AlO$_{5}$ScTi (Cmc2$_{1}$), F$_{O}$ (site 4 of 5), site fraction 1/30 by r2SCAN -> total spin moment per cell 1 μB, maximum atom-resolved spin moment 0.620 μB
GaInSe$_{3}$ (C2/m), Hg$_{Ga}$, site fraction 1/6 by rVV10 (remark: doubtful: the moment doesn't fit the electron count, so bands are partly filled on this k-mesh) -> total spin moment per cell 0.647 μB, maximum atom-resolved spin moment 0.090 μB
zinc-blende ZnS, Ir$_{Zn}$, site fraction 1/16 by PBEsol -> total spin moment per cell 3 μB, maximum atom-resolved spin moment 1.441 μB
cubic STO (Pm-3m), Gd$_{Ti}$, 12.5% Gd substitution by PBEsol -> total spin moment per cell 6 μB, maximum atom-resolved spin moment 6.425 μB
YAlO3 (Pnma), Pb substituting for Al, 1 in 8 by AM05 -> total spin moment per cell 1 μB, maximum atom-resolved spin moment 0.268 μB
potassium tetrafluorobromate (I4/mcm), Ba$_{K}$, site fraction 1/4 by r2SCAN -> total spin moment per cell 1 μB, maximum atom-resolved spin moment 0.192 μB
ZnSnSb2 (I-42d), V substituting for Sn, 1 in 8 by r²SCAN+D3(BJ) (remark: doubtful: the moment doesn't fit the electron count, so bands are partly filled on this k-mesh) -> total spin moment per cell 1.75 μB, maximum atom-resolved spin moment 2.143 μB
orthorhombic SnS (Pnma, orthorhombic), rhenium-for-tin substitution, 1 in 16 by AM05 -> total spin moment per cell 1.001 μB, maximum atom-resolved spin moment 0.783 μB
F$_{6}$MgRh (R-3), Bi$_{Rh}$, site fraction 1/4 by r2SCAN (remark: doubtful) -> total spin moment per cell 2 μB
Cl$_{4}$KOOs, Ca$_{K}$ in a sheet, site fraction 1/4 by r2SCAN (remark: doubtful) -> total spin moment per cell 1.662 μB
hexagonal perovskite barium nickelate, Fe$_{Ni}$, site fraction 1/6 by PBEsol -> total spin moment per cell 2 μB, maximum atom-resolved spin moment 1.720 μB
AlFeLa$_{2}$O$_{6}$ (I4/m), Zn$_{Fe}$, site fraction 1/4 by r2SCAN (remark: not the ground state) -> total spin moment per cell 14 μB, maximum atom-resolved spin moment 4.005 μB
FeH$_{6}$Th (R-3m), Lu$_{Th}$, site fraction 1/4 by TASK -> total spin moment per cell 1 μB, maximum atom-resolved spin moment 0.467 μB
1T-hafnium disulfide, Ge$_{S}$, 5.56% Ge substitution by rVV10 (remark: doubtful: the moment doesn't fit the electron count, so bands are partly filled on this k-mesh) -> total spin moment per cell 1.185 μB, maximum atom-resolved spin moment 0.293 μB
BaI2O6 (C2/c), Cl substituting for O (site 3 of 3), 1 in 24 by r²SCAN+D4 -> total spin moment per cell 1 μB, maximum atom-resolved spin moment 0.148 μB
N$_{7}$Nb$_{4}$Ta$_{3}$ (P3m1), Bi$_{Ta}$ (site 3 of 3), 16.7% Bi substitution by LDA -> total spin moment per cell 0.002 μB, maximum atom-resolved spin moment 0.001 μB
Ga$_{7}$Te$_{10}$ (R32), C$_{Ga}$ (site 1 of 3), site fraction 1/14 by LDA (remark: doubtful) -> total spin moment per cell 0.208 μB, maximum atom-resolved spin moment 0.036 μB
ordered In$_{0.5}$Ga$_{0.125}$Al$_{0.375}$P (Pm), Ge$_{Al}$ (site 3 of 3), site fraction 1/6 by LDA (remark: doubtful) -> total spin moment per cell 0.399 μB, maximum atom-resolved spin moment 0.048 μB
CsS$_{2}$Sc (R3m), V$_{S}$[0] (site 2 of 2), 28-atom simulation cell by LDA -> total spin moment per cell 0.000 μB, maximum atom-resolved spin moment 0.000 μB
Cu2ZnSnSe4 (I-42m), Rh substituting for Cu, 25% Rh by rSCAN -> total spin moment per cell 2.078 μB, maximum atom-resolved spin moment 1.292 μB
2H-tin disulfide, Bi$_{Sn}$, site fraction 1/9 by rev-vdW-DF2 (remark: doubtful) -> total spin moment per cell 0.480 μB, maximum atom-resolved spin moment 0.048 μB
silica (Pnnm), N$_{O}$ (site 1 of 3), 6.25% N substitution by TASK -> total spin moment per cell 1 μB, maximum atom-resolved spin moment 0.614 μB
B$_{4}$UW (Cmmm), U$_{W}$[0], 24-atom simulation cell by OFR2 (remark: doubtful) -> total spin moment per cell 1.452 μB
Gd3SnO (C222), Si substituting for Sn, 1 in 6 by HISS -> total spin moment per cell 0.376 μB, maximum atom-resolved spin moment 7.144 μB
LiNbO3-type ZnGeO3 (R3c), Au substituting for Zn, 1 in 8 by rVV10+U -> total spin moment per cell 0.999 μB, maximum atom-resolved spin moment 0.510 μB
Ba$_{3}$MnO$_{9}$Ti$_{2}$ (P-3m1), Li$_{i}$[0], 45-atom simulation cell by r²SCAN+rVV10 -> total spin moment per cell 10 μB, maximum atom-resolved spin moment 3.349 μB
high-pressure clinoenstatite (magnesium metasilicate) (C2/c), In$_{Mg}$ (site 1 of 2), site fraction 1/12 by r2SCAN -> total spin moment per cell 1 μB, maximum atom-resolved spin moment 0.241 μB
Al$_{8}$Cu$_{7}$IrO$_{16}$ (C2/m), near configuration by r²SCAN+D3(BJ)-ATM -> total spin moment per cell 2 μB, maximum atom-resolved spin moment 0.644 μB
Y2ScAlO6 (R-3), Ti substituting for Sc, 1 in 4 by MGGAC -> total spin moment per cell 1.009 μB, maximum atom-resolved spin moment 0.832 μB
silver tricyanomethanide (Ima2), B$_{C}$ (site 3 of 3), site fraction 1/32 by rVV10 -> total spin moment per cell 0.999 μB, maximum atom-resolved spin moment 0.165 μB
MgS$_{3}$Se$_{3}$Zn$_{5}$ (Cm), P$_{S}$ (next to 2 Mg and 2 Zn), 11.1% P substitution by PBEsol (remark: doubtful: the moment doesn't fit the electron count, so bands are partly filled on this k-mesh) -> total spin moment per cell 0.500 μB, maximum atom-resolved spin moment 0.146 μB
Cd$_{7}$Se$_{5}$Te$_{2}$ (R3m), In$_{Cd}$ (site 7 of 7), site fraction 1/21 by HSE06 (remark: doubtful) -> total spin moment per cell 0.000 μB, maximum atom-resolved spin moment 0.000 μB